Crystal & System & Functional & Remark & Result \\
\hline
SiH$_{3}$SiH$_{2}$ on Ru(0001) & - & rev-vdW-DF2 & an adsorbate has partly split; some starts fell apart, so it may be short-lived & net Bader charge on the adsorbate 0.48 e; work function change on adsorption (one adsorbate per 1.02 nm²) -0.47 eV; highest harmonic wavenumber of the adsorbate 2141 cm-1 \\
O-precovered Mo(110) (10.7 O per nm²) with adsorbed HCl & surface cell area 1.12 nm² & rev-vdW-DF2 & an adsorbed state may be short-lived; the layer has a lower arrangement that the search missed & net Bader charge on the adsorbate 0.05 e; work function change on adsorption -0.10 eV; highest harmonic wavenumber of the adsorbate 2597 cm-1 \\